Calculated properties

Crystal, Symmetry, Method, Compression modulus [GPa]
Ti2Si, P63/mmc, r2SCAN meta-GGA, 148
C16H20Cl2NiO10, P-1, r2SCAN+rVV10, 16
Zn3TeSe2, Cc, r2SCAN+rVV10, 62
V4O3F9, P1, r2SCAN+U, 28
SrPd2Al, P6_3/mmc, r2SCAN meta-GGA, 61
MnTa2Te4, C2/m, r2SCAN meta-GGA, 64
Sc2Te, Pnma, r2SCAN meta-GGA, 73
C10H16ClN, P2_1, r2SCAN+rVV10, 10
CuSnVS4, Imma, r2SCAN meta-GGA, 86
CsRb2Au3Sb2, R-3m, r2SCAN+rVV10, 22
CaPdAl3, Pnma, r2SCAN meta-GGA, 80
Cr2TaS6, C2/m, r2SCAN+rVV10, 39
Ba4Zr3O10, I4/mmm, r2SCAN meta-GGA, 138
Sc3Fe7Cu2, R-3m, r2SCAN meta-GGA, 117
Sc2SbO2, I4/mmm, r2SCAN meta-GGA, 92
MgAu2Ga2, P6_3/mmc, r2SCAN meta-GGA, 87